CHC* → CH* + C* on Al-terminated Al3Ti(110) by RPBE//rev-vdW-DF2 (remark: not checked against measurements) → energy of reaction with all species adsorbed separately 0.49 eV